DFT results

We ran PET-OMAD-S (machine-learned potential) on Mo3Ta2NbC6 (space group P-3m1, #164) and found that its frequency of the lowest Γ-point optical mode (negative values denote imaginary frequencies) is -69.53 cm⁻¹.

We ran PET-OMat-S (machine-learned potential) on Sr2RhAuN (space group P4/mmm, #123) and found that its frequency of the lowest Γ-point optical mode (negative values denote imaginary frequencies) is 40.55 cm⁻¹.

When Ta5V (space group P4/mmm, #123) (uniaxial [110] strain of +1.5%) is calculated with PET-OMat-S (machine-learned potential), the frequency of the lowest Γ-point optical mode (negative values denote imaginary frequencies) is 45.43 cm⁻¹.

When ordered Sc0.25Ga0.25Al0.5N (space group Cmmm, #65) is calculated with PET-OMat-S (machine-learned potential), the frequency of the lowest Γ-point optical mode (negative values denote imaginary frequencies) is 163.7 cm⁻¹.

When LaAg2GeSi (space group I4mm, #107) (-1.2% (001) biaxial strain) is calculated with SevenNet-0 (machine-learned potential), the frequency of the lowest Γ-point optical mode (negative values denote imaginary frequencies) is 80.04 cm⁻¹.

When ScPtCu2 (space group P4/mmm, #123) (under an applied pressure of 10 GPa) is calculated with r²SCAN, the frequency of the lowest Γ-point optical mode (negative values denote imaginary frequencies) is 143.4 cm⁻¹.

We ran GGA-PBEsol on LuMo5 (space group P4/mmm) (on the lattice of LaMo5) and found that its frequency of the lowest Γ-point optical mode (negative values denote imaginary frequencies) is 60.64 cm⁻¹.

We ran GGA-PBEsol on InAl5As3Bi3 (space group P3m1, #156) (keeping the InAl5As3Sb3 lattice) and found that its frequency of the lowest Γ-point optical mode (negative values denote imaginary frequencies) is 22.54 cm⁻¹.